Calculated properties

Q: What does HSE06, with r²SCAN's spin-orbit correction give for orthorhombic Cl2Cs2PdRb2Te2 [Cmmm, No. 65] (wavelength: 450, thickness: 1000, diameter: 30, bias: 2, gap: HSE06, bands: semilocal)?
A: The computed band gap energy Eg of the photodiode material is 1.08 eV.